{"compound": "hydroxylated α-cristobalite SiO2(101) (single silanols, 4.9 OH/nm²)", "system": "band of the C-H stretch of CH bonded to two C and Ru (4 modes per cell) at the reacting site before the step O-Ru(EtCp)* + N2H4 → O-Ru(NHNH2)* + EtCpH (earlier: Ru(EtCp)(dmpd) binds at O-H and loses dmpd as Hdmpd; dmpd = 2,4-dimethylpentadienyl), cell covering 1.6 square nanometres", "method": "r²SCAN+rVV10", "remark": "such values missed their lab check in r2SCAN+rVV10", "ω_harm (lowest mode of the band) [cm⁻¹]": 3192, "highest harmonic frequency in the band [cm⁻¹]": 3216}
{"compound": "OH-terminated amorphous InGaZnO4 (6.9 OH nm⁻²)", "system": "band of the C-C stretch of CH3 bonded to C (mixed with the rock of CH3 bonded to C; skeletal bend at C bonded to three C and N; the highest in wavenumber of 4 such; 2 modes per cell) at the reacting site before the step O-SiH2(NHtBu)* + H2O → O-SiH2(OH)* + tBuNH2 (earlier: SiH2(NHtBu)2 binds at O-H and loses NHtBu as tBuNH2), cell covering 1.2 square nanometres", "method": "r²SCAN+rVV10", "remark": "such values missed their lab check in r2SCAN+rVV10; one small patch, and a learned potential made the glass", "ω_harm (lowest mode of the band) [cm⁻¹]": 1237, "highest harmonic frequency in the band [cm⁻¹]": 1243}
{"compound": "β-Si3N4(0001) with 6.0 Cl and 6.0 NH per nm²", "system": "band of the antisymmetric Si-N stretch of NH bonded to two Si (mixed with the bend of NH bonded to two Si; 9 modes per cell), cell covering 1.5 square nanometres", "method": "r²SCAN+rVV10", "remark": "such values missed their lab check in r2SCAN+rVV10", "ω_harm (lowest mode of the band) [cm⁻¹]": 962, "highest harmonic frequency in the band [cm⁻¹]": 977}
{"compound": "(2×1)-reconstructed Ge(100) surface with each dimer capped by one SH and one H and all SH on the same side of the row", "system": "band of the antisymmetric deformation of CH3 bonded to Si (6 modes per cell) at the reacting site after the step S-H* + SiMe3(NMe2) → S-SiMe3* + HNMe2, cell covering 1.3 square nanometres", "method": "r²SCAN+rVV10", "remark": "the product may have lower forms", "ω_harm (lowest mode of the band) [cm⁻¹]": 1425, "highest harmonic frequency in the band [cm⁻¹]": 1452, "ω_harm for an E-field along the surface normal [cm⁻¹]": 1438, "harmonic wavenumber for an electric field parallel to the surface [cm⁻¹]": 1433}
{"compound": "bare Ru(0001)", "system": "band of the umbrella of CH3 bonded to C (2 modes per cell) at the reacting site after the step AlMe2(OiPr) → AlMe(OiPr)* + Me*, 1.0 nm² cell", "method": "r²SCAN+rVV10", "remark": "such values missed their lab check in r2SCAN+rVV10; the product may have lower forms", "ω_harm (lowest mode of the band) [cm⁻¹]": 1373, "highest harmonic frequency in the band [cm⁻¹]": 1391}
{"compound": "bare Co(0001)", "system": "band of the Mo-Cl stretch of Cl bonded to Co and Mo (mixed with the symmetric Co-O stretch of O bonded to two Co and Mo; 2 modes per cell) at the reacting site after the step MoO2Cl2 → MoOCl2* + O*, 0.8 nm² cell", "method": "r²SCAN+rVV10", "remark": "such values missed their lab check in r2SCAN+rVV10; the product may have lower forms", "ω_harm (lowest mode of the band) [cm⁻¹]": 311, "highest harmonic frequency in the band [cm⁻¹]": 333}
{"compound": "hydroxylated α-Al2O3(0001), with 15.3 bridging OH per nm²", "system": "band of the bend of OH bonded to two Al (the 3rd highest in wavenumber of 3 such; 4 modes per cell) at the reacting site after the step O-H* + (O)2HfCl2* → (O)3HfCl* + HCl (earlier: HfCl4 binds at O-H and loses Cl as HCl, then the grafted group loses Cl as HCl to another O-H), 1.4 nm² cell", "method": "r²SCAN+rVV10", "remark": "such values missed their lab check in r2SCAN+rVV10; the product may have lower forms; less sure, as it couples to atoms that were held", "ω_harm (lowest mode of the band) [cm⁻¹]": 745, "highest harmonic frequency in the band [cm⁻¹]": 789, "ω_harm for an E-field along the surface normal [cm⁻¹]": 775, "harmonic wavenumber for an electric field parallel to the surface [cm⁻¹]": 762}
{"compound": "uncovered (110) face of molybdenum", "system": "band of the bend of CH bonded to two C and Mo (the 6th highest in wavenumber of 6 such; 2 modes per cell) at the reacting site after the step aniline → NHPh* + H* (aniline dissociates at a bond to H), cell covering 1.1 square nanometres", "method": "r²SCAN+rVV10", "remark": "such values missed their lab check in r2SCAN+rVV10; the product may have lower forms", "ω_harm (lowest mode of the band) [cm⁻¹]": 678, "highest harmonic frequency in the band [cm⁻¹]": 699}
{"compound": "amorphous HfO2 with 6.7 OH per nm²", "system": "band of the bend of OH bonded to two Hf (mixed with the antisymmetric Hf-O stretch of OH bonded to two Hf; the 5th highest in wavenumber of 6 such; 3 modes per cell) at the reacting site before the step O-H* + O-HfCl3* → (O)2HfCl2* + HCl (earlier: HfCl4 binds at O-H and loses Cl as HCl), 1.2 nm² cell", "method": "r²SCAN+rVV10", "remark": "such values missed their lab check in r2SCAN+rVV10; one small patch, and a learned potential made the glass", "ω_harm (lowest mode of the band) [cm⁻¹]": 606, "highest harmonic frequency in the band [cm⁻¹]": 628, "ω_harm for an E-field along the surface normal [cm⁻¹]": 627}
{"compound": "fluorinated wurtzite ZnO(0001), with 5.6 bridging F per nm²", "system": "band of the symmetric Zn-F stretch of F bonded to three Zn (6 modes per cell), cell covering 1.1 square nanometres", "method": "r²SCAN+rVV10", "remark": "such values missed their lab check in r2SCAN+rVV10; the slab has an unscreened polarization field; less sure, as it couples to atoms that were held", "ω_harm (lowest mode of the band) [cm⁻¹]": 332, "highest harmonic frequency in the band [cm⁻¹]": 365}